Computed values

Within DFT-r2SCAN, Ba2Au3Zn4In in P-4m2 is found to have an optical absorption per unit volume of a small spherical particle in water between 400 and 700 nm of 22 μm²/μm³ and an optical absorption per unit volume of a small spherical particle in water between 700 and 1350 nm of 4.5 μm²/μm³.
Within DFT-r2SCAN, Ca2NbIr4Ge3 in P-4m2, #115 is found to have an optical absorption per unit volume of a small spherical particle in water between 400 and 700 nm of 13 μm²/μm³ and an optical absorption per unit volume of a small spherical particle in water between 700 and 1350 nm of 4.8 μm²/μm³.
ICl5 in Pm was studied in r2SCAN+rVV10, where its optical absorption per unit volume of a small spherical particle in water between 400 and 700 nm equals 15 μm²/μm³ and its optical absorption per unit volume of a small spherical particle in water between 700 and 1350 nm equals 9.6 μm²/μm³.
Within DFT-r2SCAN, Sr2Pd3Ag in P6_3/mmc, #194 is found to have an optical absorption per unit volume of a small spherical particle in water between 400 and 700 nm of 20 μm²/μm³ and an optical absorption per unit volume of a small spherical particle in water between 700 and 1350 nm of 6.2 μm²/μm³.